With PBEsol, we obtain for vacancy-mediated diffusion of substitutional S paired with a vacancy on the Al sublattice along the Σ3 (111)[1-10] symmetric tilt boundary of CsCl-type NiAl (remark: not checked against measurements; the defect's lowest form includes an antisite, and might come apart) a defect segregation energy, E_seg, from the NiAl bulk to the boundary (negative for attraction) of -0.45 eV.